Calculated properties

According to transition-state theory on PBEsol, an isolated Ni adatom at a close-packed step edge of V(110) (remark: the same calculation in r2SCAN+rVV10 missed its lab check on barriers; the adatom is metastable, as it's lower once it enters or rearranges the surface) has a terrace diffusion hop rate per path at 25 °C of 7.3e+06 s⁻¹, a terrace diffusion hop rate per path at 100 °C of 9.2e+07 s⁻¹, a terrace diffusion hop rate per path at 250 °C of 1.6e+09 s⁻¹ and a terrace diffusion hop rate per path at 400 °C of 8e+09 s⁻¹.
According to transition-state theory on PBEsol with r²SCAN+rVV10's prefactor, a lone Ir adatom at a square-microfaceted A step on Ag(111) (remark: the same calculation in r2SCAN+rVV10 missed its lab check on barriers; the adatom is metastable, as it's lower once it enters or rearranges the surface; only a scale, as the barrier is under 3 kT) has a terrace diffusion hop rate per path at 400 °C of 1.2e+11 s⁻¹.
At the transition-state theory on r²SCAN+rVV10 level, an isolated Al adatom at a close-packed step edge of W(110) (remark: this method missed its lab check on barriers; the slab's magnetism may be an artefact) shows a terrace diffusion hop rate per path at 25 °C of 160 s⁻¹, a terrace diffusion hop rate per path at 100 °C of 21000 s⁻¹, a terrace diffusion hop rate per path at 250 °C of 5.3e+06 s⁻¹ and a terrace diffusion hop rate per path at 400 °C of 1.1e+08 s⁻¹.
According to transition-state theory on PBEsol with r²SCAN+rVV10's prefactor, a single antimony adatom at the B-type step edge, with its triangular microfacet, on gold (111) (remark: the same calculation in r2SCAN+rVV10 missed its lab check on barriers) has a terrace diffusion hop rate per path at 25 °C of 1.2e+10 s⁻¹, a terrace diffusion hop rate per path at 100 °C of 3.5e+10 s⁻¹ and a terrace diffusion hop rate per path at 250 °C of 1.2e+11 s⁻¹.
At the transition-state theory on RPBE with r²SCAN+rVV10's prefactor level, a single Zn adatom at an A step (with a square microfacet) of Ir(111) (remark: the same calculation in r2SCAN+rVV10 missed its lab check on barriers) shows a terrace diffusion hop rate per path at 25 °C of 4.6e+10 s⁻¹ and a terrace diffusion hop rate per path at 100 °C of 9.9e+10 s⁻¹.
At the transition-state theory on r²SCAN+rVV10 with RPBE's prefactor level, a single Sb adatom at a close-packed step of fcc Co(100) (remark: this method missed its lab check on barriers) shows a terrace diffusion hop rate per path at 25 °C of 19 s⁻¹, a terrace diffusion hop rate per path at 100 °C of 3200 s⁻¹, a terrace diffusion hop rate per path at 250 °C of 1.1e+06 s⁻¹ and a terrace diffusion hop rate per path at 400 °C of 2.8e+07 s⁻¹.
According to transition-state theory on PBEsol with r²SCAN+rVV10's prefactor, a single bismuth adatom at the B-type step edge, with its triangular microfacet, on aluminum (111) (remark: the same calculation in r2SCAN+rVV10 missed its lab check on barriers) has a terrace diffusion hop rate per path at 25 °C of 3.5e+09 s⁻¹, a terrace diffusion hop rate per path at 100 °C of 1.2e+10 s⁻¹ and a terrace diffusion hop rate per path at 250 °C of 4.6e+10 s⁻¹.